## InPrK₂I₆ [R3]
r2SCAN+rVV10 results
volume: 47 Å3/atom

## RuNiCoW [Pmmm]
r2SCAN results
volume: 13 Å3/atom

## Ga₂Cu₅Ir [Pbam]
r2SCAN results
volume: 13 Å3/atom

## ZrPbSr₂O₆ [P2₁/c]
r2SCAN results
volume: 14 Å3/atom

## Mn₃I₇Br [P3m1]
r2SCAN+U+rVV10 results
volume: 33 Å3/atom

## TlK₃Po₂ [Ibam]
r2SCAN+rVV10 results
volume: 41 Å3/atom

## NaLiNbBr6 [P-31c]
r2SCAN+rVV10 results
volume: 28 Å3/atom

## Au₂Se [Pn3̄m]
r2SCAN+rVV10 results
volume: 28 Å3/atom

## Au₂PdSr₈ [C2/m]
r2SCAN results
volume: 42 Å3/atom

## ordered Zr₀.₅Ti₀.₅Pd₃ [P4/mmm]
r2SCAN results
volume: 15 Å3/atom

## Bi2ZnVO6 [Cm]
r2SCAN+U results
volume: 14 Å3/atom

## C₁₀H₁₀FNO₃S [P1̄]
r2SCAN+rVV10 results
volume: 10 Å3/atom

## Ni₄La₂Si₃P [P4mm]
r2SCAN results
volume: 16 Å3/atom

## Ca2SeI2 [R-3m]
r2SCAN+rVV10 results
volume: 34 Å3/atom

## Ag2SnSbTe4 [P2/m]
r2SCAN+rVV10 results
volume: 28 Å3/atom

## La₃SbP₂ [Immm]
r2SCAN+rVV10 results
volume: 30 Å3/atom

## calcium phosphide [P3̄m1]
r2SCAN+rVV10 results
volume: 26 Å3/atom

## NpAgTlBr₆ [P3̄1c]
r2SCAN+U results
volume: 37 Å3/atom

## TiTlNaCl₆ [P312]
r2SCAN+rVV10 results
volume: 28 Å3/atom

## Ca2RuInN [P4/mmm]
r2SCAN results
volume: 20 Å3/atom

## CaGe₃S₄ [Cmcm]
r2SCAN results
volume: 22 Å3/atom

## NbZr₂ScO [P4/mmm]
r2SCAN results
volume: 18 Å3/atom

## Ag₃TlBr₆Cl₂ [C2/m]
r2SCAN+rVV10 results
volume: 27 Å3/atom

## La₆AsP₅ [C2/m]
r2SCAN+rVV10 results
volume: 28 Å3/atom